Within r2SCAN, MnCo3B2 (Fmm2) is found to have a net spin moment of 1.09 μB/atom.
The (110) surface of MnCo4 (I4/m) (3.9 Å film) was studied in r2SCAN, where its D(E) averaged from about 0.2 eV below to about 0.2 eV above EF equals 0.689 states/eV per atom, its spin polarization P close to the Fermi level equals -65.58 % and its maximum local spin moment equals 3.569 Bohr magnetons.
Within rSCAN, 1T-PtSe2 is found to have a D(E) averaged from about 0.4 eV below to about 0.4 eV above EF of 0.210 states/eV per atom.
Within HSE06, Li substituting for Pd (4-fold site) in Ba2YPd3Sb4 (C222) (1 in 9) (remark: doubtful: it includes the strain energy of another functional's geometry) is found to have a ΔE_sub of -0.03 eV.